First-principles data

[r²SCAN] Sr3O2(O2) (space group Cm): high-frequency dielectric constant ε_∞ (r2SCAN) = 3.40